Simulation summary

Task: estimate the ωB97M-V/SMD//B3LYP-D4 result for Si-N bond breaking by acid hydrolysis (H$_3$O⁺ in water, Si3N4 cluster model Si(OH)$_3$-NHSiH$_3$) (1 M etchant, no further explicit water, associative path) (remark: this method missed its lab check; with so few waters the separated reactants lie too high, so the etchant seems too reactive).
Answer: ΔG(separated reactants → reactant complex) at 25 °C -30.1 kJ mol⁻¹, free energy of the adduct intermediate relative to the isolated reactants at 25 °C -27.1 kJ mol⁻¹, ΔG of TS2 vs. separated reactants (Si–N cleavage, 25 °C) 22.7 kJ mol⁻¹ and Gibbs free energy of the product complex relative to the separated reactants at 25 °C -88.9 kJ mol⁻¹

Task: estimate the PBE0-D3(BJ)/SMD//B3LYP-D4 result for the aqueous cleavage of the Si-N bond of SiF3-NHSiF3 (a cluster model of silicon nitride) by OH⁻ (3 further explicit waters, etchant at 1 mol/L, associative path) (remark: this method missed its lab check).
Answer: ΔG(separated reactants → reactant complex) at 25 °C -34.5 kJ mol⁻¹, ΔG(separated reactants → TS1) for Si-O formation with 2 H transfers at 25 °C 0.6 kJ mol⁻¹, Gibbs free energy of the first intermediate (adduct) relative to the separated reactants at 25 °C -94.0 kJ mol⁻¹, ΔG(separated reactants → adduct Int2) at 25 °C -51.8 kJ mol⁻¹, ΔG(separated reactants → TS3, 25 °C) for Si–N cleavage coupled with 2 H transfers -13.5 kJ mol⁻¹ and Gibbs free energy of the product complex relative to the separated reactants at 25 °C -102.1 kJ mol⁻¹

Q: What does PBE0-D3(BJ)/SMD//B3LYP-D4 give for the reaction of H$_3$PO$_4$ with SiF$_3$–OSi(OH)$_3$ (model compound for SiO$_2$) that cleaves the Si–O linkage in aqueous solution (associative attack at 1 molar etchant, with 4 more water molecules included explicitly) (remark: this method missed its lab check)?
A: The ΔG(separated reactants → reactant complex) at 25 °C is 8.6 kJ mol⁻¹, the activation free energy from the separated reactants to the first transition state (Si–O bond formation) at 25 °C is 20.6 kJ mol⁻¹, the Gibbs free energy of the first intermediate (adduct) relative to the separated reactants at 25 °C is 1.6 kJ mol⁻¹, the G$_{rel}$(TS2) at 25 °C (Si–O bond making, isolated reactants = 0) is 31.1 kJ mol⁻¹, the ΔG(separated reactants → adduct Int2) at 25 °C is 22.1 kJ mol⁻¹ and the relative Gibbs energy of the third transition state (hydrogen transfer, 25 °C, separated reactants = 0) is 32.6 kJ mol⁻¹.

Q: What does r2SCAN-D4/SMD//B3LYP-D4 give for the aqueous cleavage of the Si-N bond of SiF3-NHSiH3 (a cluster model of silicon nitride) by F⁻ (4 further explicit waters, etchant at 1 mol/L, associative path) (remark: this method missed its lab check)?
A: The ΔG(separated reactants → reactant complex) at 25 °C is 12.1 kJ mol⁻¹, the activation free energy from the separated reactants to the first transition state (Si–F bond formation) at 25 °C is 18.2 kJ mol⁻¹, the Gibbs free energy of the first intermediate (adduct) relative to the separated reactants at 25 °C is -37.6 kJ mol⁻¹, the G$_{rel}$(TS2) at 25 °C (Si–O bond making, isolated reactants = 0) is -2.7 kJ mol⁻¹, the ΔG(separated reactants → adduct Int2) at 25 °C is -11.5 kJ mol⁻¹ and the Gibbs free energy of TS3 (2 H transfers) relative to the separated reactants at 25 °C is -6.3 kJ mol⁻¹.

Q: What does ωB97M-V/SMD//B3LYP-D4 give for the aqueous cleavage of the Si-Si bond of SiH2(SiH3)-SiH3 (a cluster model of silicon) by water (no further explicit waters, etchant at 1 mol/L, direct path with no adduct) (remark: this method missed its lab check)?
A: The ΔG(separated reactants → reactant complex) at 25 °C is 11.3 kJ mol⁻¹, the transition-state Gibbs energy measured from the separated reactants, for formation of the Si-O bond, breaking of the Si-Si bond and transfer of H, 25 °C is 176.2 kJ mol⁻¹ and the Gibbs free energy of the product complex relative to the separated reactants at 25 °C is -48.4 kJ mol⁻¹.

Q: What does LC-ωPBE-D3(BJ)/SMD//B3LYP-D4 give for the SiF$_3$–SbH$_2$ cluster model of Sb-doped silicon with its Si–Sb bond cleaved by HF$_2$⁻ in aqueous solution (associative attack at 1 molar etchant, with 3 more water molecules included explicitly) (remark: this method missed its lab check)?
A: The ΔG(separated reactants → reactant complex) at 25 °C is 30.6 kJ mol⁻¹, the activation free energy from the separated reactants to the first transition state (Si–F bond formation) at 25 °C is 31.9 kJ mol⁻¹, the Gibbs free energy of the first intermediate (adduct) relative to the separated reactants at 25 °C is -5.7 kJ mol⁻¹, the Gibbs energy change from the separated reactants to transition state 2 (formation of the Si–F bond accompanied by hydrogen transfer) at 25 °C is 18.7 kJ mol⁻¹, the ΔG(separated reactants → adduct Int2) at 25 °C is -3.7 kJ mol⁻¹ and the ΔG(isolated reactants → IM3) at 25 °C (bond broken and new group on the center in IM3) is -1.4 kJ mol⁻¹.

Task: estimate the PBE0-D3(BJ)/SMD//B3LYP-D4 result for the reaction of H$_3$PO$_4$ with Al(OH)$_2$(H$_2$O)–NH$_2$ (model compound for AlN) that cleaves the Al–N linkage in aqueous solution (microsolvated by 3 extra waters, 1 mol/L etchant, metal binds the entering ligand first) (remark: this method missed its lab check; includes the metal's uptake of water; the metal may hold too few waters).
Answer: ΔG(separated reactants → reactant complex) at 25 °C -18.7 kJ mol⁻¹, activation free energy from the separated reactants to the first transition state (Al–O bond formation) at 25 °C 8.7 kJ mol⁻¹, Gibbs free energy of the intermediate (bond intact, new non-water ligand on the metal) relative to the separated reactants at 25 °C -39.1 kJ mol⁻¹, Gibbs energy of the Al–N cleavage/H-transfer transition state TS2 at 25 °C relative to the reactants at infinite separation -4.4 kJ mol⁻¹ and Gibbs free energy of the product complex relative to the separated reactants at 25 °C -51.1 kJ mol⁻¹

Q: What does ωB97M-V/SMD//B3LYP-D4 give for the wet-etch step in which HF and H$_3$O⁺ in water jointly break the Si-N bond of the SiBN cluster model Si(OH)$_3$-NHBH$_2$ (1 M pre-complexed etchant, +3 explicit H2O, associative route) (remark: this method missed its lab check)?
A: The ΔG(separated reactants → reactant complex) at 25 °C is 17.6 kJ mol⁻¹.